Calculated properties

indium(II) selenide (InSe) [Pnnm] (600 K) was studied in r²SCAN+rVV10, where its lattice thermal conductivity equals 1.9 W/(m K), its isotopically pure lattice thermal conductivity equals 1.9 W/(m K), its lattice thermal conductivity in 100 nm grains equals 1.4 W/(m K), its lattice thermal diffusivity equals 1.2 mm²/s, its isochoric heat capacity equals 1.56 MJ/(m³ K) and its heat capacity weighted anharmonic linewidth percent of frequency equals 3.5.
Hf5Si4 [P41212] (300 K) was studied in DFT (r2SCAN) (remark: metallic, and in good metals electrons carry most of the heat; the lattice part leaves out scattering by electrons, so may be too high), where its lattice thermal conductivity (a) equals 10 W/(m K), its lattice thermal conductivity (b) equals 10 W/(m K) and its lattice thermal conductivity (c) equals 7.6 W/(m K).
Within DFT (r2SCAN), SrMg2(AsO4)2 [P-1] (600 K) is found to have a cubic forces at classical thermal displacements percent of harmonic of 22, a four phonon percent of heat carrying phonons scattering of 12 and a tunnelling percent of conductivity of 37.
BaCuScTe2Se [Cmcm] (600 K) was studied in r²SCAN+rVV10, where its median free path (heat carriers) equals 13 nm, its median speed (heat carriers) equals 2.0 km/s and its median lifetime (heat carriers) equals 6.4 ps.
mercury(II) chromate (HgCrO4) [Cmcm] (300 K) was studied in DFT (r2SCAN), where its lattice thermal conductivity (a) equals 2.0 W/(m K), its lattice thermal conductivity (b) equals 1.1 W/(m K) and its lattice thermal conductivity (c) equals 1.3 W/(m K).
AgIn3P2Te2 [P-4m2] was studied in r²SCAN+rVV10, where its highest phonon frequency equals 330 cm-1, its highest longitudinal phonon frequency at gamma equals 316 cm-1, its mean phonon frequency equals 153 cm-1, its Debye temperature of the mean phonon frequency equals 293 K, its widest phonon gap equals 98 cm-1 and its zero point energy equals 28.4 meV/atom.
CoPdTeO6 [P-31c] (300 K) was studied in r²SCAN+U, where its cubic forces at classical thermal displacements percent of harmonic equals 12, its four phonon percent of heat carrying phonons scattering equals 5 and its tunnelling percent of conductivity equals 2.
Within DFT (r2SCAN), CuMnSnS4 [Imma] is found to have a rms displacement along one axis at 0 K (Cu) of 0.050 Å, a rms displacement along one axis at 0 K (Mn) of 0.046 Å, a rms displacement along one axis at 0 K (Sn) of 0.038 Å and a rms displacement along one axis at 0 K (S) of 0.051 Å.
Mobile holes (h⁺) in chromium dinitride (CrN2) [P-6m2] was studied in HSE06 + SOC, where its Seebeck coefficient at 900 K (doping 1e+18 per cm³) equals 98 μV/K, its Seebeck coefficient at 900 K (doping 1e+19 per cm³) equals 279 μV/K, its Seebeck coefficient at 900 K (doping 1e+20 per cm³) equals 211 μV/K and its Seebeck coefficient at 900 K (doping 1e+21 per cm³) equals 88 μV/K.
Na4NpO5 [I4/m] (600 K) was studied in DFT (r2SCAN), where its lattice thermal conductivity equals 2.8 W/(m K), its isotopically pure lattice thermal conductivity equals 2.8 W/(m K), its lattice thermal conductivity in 100 nm grains equals 2.2 W/(m K), its lattice thermal diffusivity equals 0.92 mm²/s, its isochoric heat capacity equals 3.06 MJ/(m³ K) and its heat capacity weighted anharmonic linewidth percent of frequency equals 7.3.
Ca3AlSb3 [Pnma] (600 K) was studied in r²SCAN+rVV10, where its median free path (heat carriers) equals 14 nm, its median speed (heat carriers) equals 2.2 km/s and its median lifetime (heat carriers) equals 6.4 ps.
TiSnO4 [I41md] was studied in DFT (r2SCAN), where its strongest infrared line equals 335 cm-1, its strongest infrared line's intensity equals 2493 km/mol, its total infrared intensity equals 9288 km/mol and its highest polar longitudinal frequency equals 771 cm-1.
Within r²SCAN+rVV10, Ba2Se3 [Cmc21] (at 300 K) is found to have a lattice thermal conductivity of 0.68 W/(m K), an isotopically pure lattice thermal conductivity of 0.68 W/(m K), a lattice thermal conductivity in 100 nm grains of 0.61 W/(m K), a lattice thermal diffusivity of 0.55 mm²/s, an isochoric heat capacity of 1.24 MJ/(m³ K) and a heat capacity weighted anharmonic linewidth percent of frequency of 5.9.
Within DFT (r2SCAN), luzonite Ga3AlAs4 is found to have an electron Frohlich coupling of 0.081, an electron polaron binding of 3.0 meV, an electron polaron mass of 0.081 m_e, a hole Frohlich coupling of 0.188, a hole polaron binding of 7.0 meV and a hole polaron mass of 0.45 m_e.
RbHSeO4 [P212121] was studied in DFT (r2SCAN), where its vibrational free energy (50 K) equals 97 meV/atom, its vibrational free energy (100 K) equals 93 meV/atom, its vibrational free energy (200 K) equals 78 meV/atom, its vibrational free energy (298 K) equals 56 meV/atom, its vibrational free energy (600 K) equals -42 meV/atom and its vibrational free energy (1000 K) equals -224 meV/atom.
Within r²SCAN + SOC, mobile holes (h⁺) in tantalum diantimonide (TaSb2) [C2/m] (remark: The undoped crystal's own electrons and holes change the coefficient by 10 μV/K or more up to 10²⁰ per cm³ at 300 K, up to 10²¹ at 600 K and up to 10²¹ at 900 K, and the second set's often at heavier doping and lower temperature too. Those values, of which some even have their sign reversed, hang on the overlap, and on giving electrons and holes the same relaxation time. HSE06 gives these bands no gap) is found to have a Seebeck coefficient at 600 K (doping 1e+18 per cm³) of -23 μV/K, a Seebeck coefficient at 600 K (doping 1e+19 per cm³) of -22 μV/K, a Seebeck coefficient at 600 K (doping 1e+20 per cm³) of -13 μV/K and a Seebeck coefficient at 600 K (doping 1e+21 per cm³) of 37 μV/K.
Within r²SCAN+rVV10, GaCr3VTe8 [R3m] (600 K) is found to have a median free path (heat carriers) of 13 nm, a median speed (heat carriers) of 1.8 km/s and a median lifetime (heat carriers) of 6.1 ps.
Zn4TeSe3 [P-43m] was studied in r²SCAN+rVV10 and r²SCAN, where its strongest Raman line equals 202 cm-1, its strongest Raman line percent of area equals 80, its strongest Raman line efficiency equals 160 ×10⁻⁹ per cm per sr, its total Raman efficiency equals 200 ×10⁻⁹ per cm per sr and its mean electronic permittivity equals 6.81.
Ba2ZnSi2O7 [C2/c] was studied in DFT (r2SCAN), where its highest polar longitudinal frequency equals 1051 cm-1.
Within DFT (r2SCAN), AuInS [P21/c] (600 K) is found to have a lattice thermal conductivity of 3.4 W/(m K), an isotopically pure lattice thermal conductivity of 3.4 W/(m K), a lattice thermal conductivity in 100 nm grains of 2.2 W/(m K), a lattice thermal diffusivity of 2.0 mm²/s, an isochoric heat capacity of 1.76 MJ/(m³ K) and a heat capacity weighted anharmonic linewidth percent of frequency of 2.3.
Within DFT (r2SCAN), SmCuS2 [P21/c] (300 K) is found to have a lattice thermal conductivity of 1.8 W/(m K), an isotopically pure lattice thermal conductivity of 1.8 W/(m K), a lattice thermal conductivity in 100 nm grains of 1.3 W/(m K), a lattice thermal diffusivity of 0.88 mm²/s, an isochoric heat capacity of 1.99 MJ/(m³ K) and a heat capacity weighted anharmonic linewidth percent of frequency of 4.6.
N-type conduction in Sb2OSeS [C2/m] was studied in r²SCAN + SOC, where its highest power factor over relaxation time (300 K) equals 9.7 ×10¹⁰ W/(m K² s), its highest power factor over relaxation time (600 K) equals 23 ×10¹⁰ W/(m K² s) and its highest power factor over relaxation time (900 K) equals 34 ×10¹⁰ W/(m K² s).
lanthanum diselenide (LaSe2) [P21/c] was studied in HSE06 + SOC, where its undoped Seebeck coefficient (best conducting, 600 K) equals 380 μV/K, its undoped Seebeck coefficient (best conducting, 900 K) equals 294 μV/K, its undoped Seebeck coefficient (second, 600 K) equals 166 μV/K, its undoped Seebeck coefficient (second, 900 K) equals 143 μV/K, its undoped Seebeck coefficient (third, 600 K) equals -623 μV/K and its undoped Seebeck coefficient (third, 900 K) equals -459 μV/K.
Within DFT (r2SCAN), Li3GdP2 [P-3m1] is found to have a rms displacement along one axis at 298 K (Li) of 0.125 Å, a rms displacement along one axis at 298 K (Gd) of 0.076 Å and a rms displacement along one axis at 298 K (P) of 0.080 Å.
Ba4Hf3O10 [I4/mmm] (600 K) was studied in DFT (r2SCAN), where its lattice thermal conductivity (a) equals 2.8 W/(m K), its lattice thermal conductivity (b) equals 2.8 W/(m K) and its lattice thermal conductivity (c) equals 1.7 W/(m K).
Within r²SCAN + SOC, YAg3S3 [R-3] is found to have a undoped Seebeck coefficient (a, 900 K) of 138 μV/K and a undoped Seebeck coefficient (c, 900 K) of -639 μV/K.
Within DFT (r2SCAN), strontium selenogallate (SrGa2Se4) [Cccm] is found to have a Frohlich binding (hole) of 38 meV and a Frohlich binding (electron) of 25 meV.
NiAlCrO4 [P4122] (300 K) was studied in r²SCAN+U, where its lattice thermal conductivity equals 44 W/(m K), its isotopically pure lattice thermal conductivity equals 45 W/(m K), its lattice thermal conductivity in 100 nm grains equals 15 W/(m K), its lattice thermal diffusivity equals 15 mm²/s, its isochoric heat capacity equals 2.99 MJ/(m³ K) and its heat capacity weighted anharmonic linewidth percent of frequency equals 0.52.
SmNiGa2 [Cmmm] was studied in DFT (r2SCAN), where its mean phonon frequency (Sm) equals 96 cm-1, its mean phonon frequency (Ni) equals 185 cm-1 and its mean phonon frequency (Ga) equals 155 cm-1.
N-type conduction in Cu2B2SeS3 [C2] was studied in HSE06 + SOC, where its highest power factor over relaxation time (300 K) equals 6.3 ×10¹⁰ W/(m K² s), its highest power factor over relaxation time (600 K) equals 22 ×10¹⁰ W/(m K² s) and its highest power factor over relaxation time (900 K) equals 42 ×10¹⁰ W/(m K² s).
Within r²SCAN + SOC, n-type conduction in CaLa2PdO6 [P21/c] is found to have a highest power factor over relaxation time (300 K) of 21 ×10¹⁰ W/(m K² s), a highest power factor over relaxation time (600 K) of 34 ×10¹⁰ W/(m K² s) and a highest power factor over relaxation time (900 K) of 35 ×10¹⁰ W/(m K² s).
Within DFT (r2SCAN), bismuth indate (BiInO3) [Pnma] is found to have a strongest Raman line of 423 cm-1, a strongest Raman line percent of area of 29, a strongest Raman line efficiency of 580 ×10⁻⁹ per cm per sr, a total Raman efficiency of 2000 ×10⁻⁹ per cm per sr and a mean electronic permittivity of 5.70.